First-principles data

Compound; Symmetry; System; Functional; Remark; Migration barrier for 3D diffusion without ZPE correction [eV]; ZPE-corrected 3D migration barrier (ZPE from r2SCAN) [eV]
hafnium; P6_3/mmc; B(i) diffusion; r²SCAN+rVV10 on rescaled r²SCAN geometries; the same calculation in r2SCAN missed its lab check on diffusivities; 2.20; 2.16